- acetylacetone (enol) adsorbed on bare NiSi(010), in the setting Pnma, whose b is the shortest axis, molecularly adsorbed at 0.89 per nm²: vdW-DF2 (remark: not checked against measurements; the thin slab distorts; the surface is metastable, as it has a lower form) adsorption energy (negative if bound) -0.85 eV
- substitutional Ag on one Si site 1.9 Å below the Si-terminated TaSi2(10-12) surface: BEEF-vdW on rescaled rev-vdW-DF2 geometries (remark: the same calculation in rev-vdW-DF2 missed its lab check on pure metals) substitution energy (Ag taken from solid Ag, Si returned to solid Si) 2.69 eV, segregation energy (from the like site 4.2 Å deep, negative if this site is favored) 0.14 eV
- freestanding HfO2 membrane with (-111) faces and 5 cation layers, derived from the monoclinic P21/c polymorph, uncovered surfaces, 2×1 periodic cell: r2SCAN+rVV10 (remark: not checked against measurements) effective coordination number in cation layer 1 (counted from the surface, mean of both faces) 5.8, effective coordination number in cation layer 2 (counted from the surface, mean of both faces) 6.8, effective coordination number in cation layer 3 (counted from the surface, mean of both faces) 6.7
- Cu (copper) (space group Fm-3m, #225), substitutional S-S pair on Cu sites, supercell of 108 sites, pair distance 3.58 Å, ideal sites 3.57 Å apart, 4 shared host neighbours: PBEsol on rescaled r2SCAN geometries (remark: the same calculation in r2SCAN missed its lab check on indium's pairs in Cu and Ag; the interaction reaches far, so further shells and periodic images may matter) binding energy (positive if they attract) 0.113 eV